First-principles data

With r2SCAN molecular dynamics, we obtain for the recoil ejection of Cu from the surface of initially bare Cu(111), then modified (added O: 6.1 per nm²) (kick along the outward normal to the Cu atom, which has 9 Cu-Cu and 1 Cu-O bonds to the surface and lies 1.13 Å below the highest atom, 0.66 nm² cell at 0 K, one trajectory after a recoil of 7.139 eV) a kinetic energy of the Cu along the normal (at 12.89 fs) of 6.34 eV, a kinetic energy of the Cu along the normal (at 23.27 fs) of 5.78 eV, a kinetic energy of the Cu along the normal (at 36.31 fs) of 5.18 eV, a kinetic energy of the Cu along the normal (at 47.91 fs) of 4.51 eV, a kinetic energy of the Cu along the normal (at 63.17 fs) of 3.61 eV and a kinetic energy of the Cu along the normal (at 80.34 fs) of 2.70 eV.